intermetallic AgIn5 (space group P4/mmm, No. 123), (110)-oriented surface, 6.9 Å slab / DFT-LDA / vacuum work function: 4.28 eV
hafnium tantalum germanide (HfTa2Ge2) (space group P4/mbm, No. 127) / DFT (r2SCAN) / near-Fermi-level density of states (DOS, window half-width ≈ 0.2 eV): 0.221 states/eV per atom
Zn2KBO3Br2 (space group R32, No. 155), arsenic atom occupying an oxygen lattice site (As_O), 1 of 12 replaced / DD-RSH-CAM / calculated E_gap (HOMO-LUMO): 3.856 eV / net spin magnetic moment per cell: 1 Bohr magnetons / maximum local spin moment: 0.263 Bohr magnetons
intermetallic PtPdZn4 (space group C2/m, No. 12), (100)-oriented surface, 8.1 Å slab / HISS / calculated energy band gap: 0.00 eV
barium calcium arsenide (BaCaAs2) (space group P-6m2, No. 187), (11-20)-oriented surface, 9.4 Å slab / DFT (r2SCAN) / surface energy: 0.80 J m-2
hcp barium, neutral helium interstitial (He_i), 36 atoms per supercell, pure elements as reference / DFT (PBEsol) / defect formation energy: 0.80 eV
AlTa2C MAX phase, antimony atom occupying a tantalum lattice site (Sb_Ta), 1 of 16 replaced / vdW-DF3-opt1 (remark: doubtful: it includes the strain energy of another functional's geometry) / substitutional energy: 4.96 eV
intermetallic YZn2Sn2 (space group Cmcm, No. 63), (001)-oriented surface, 4.3 Å slab / DFT (PBEsol) (remark: doubtful) / near-Fermi-level density of states (DOS, window half-width ≈ 0.2 eV): 0.664 states/eV per atom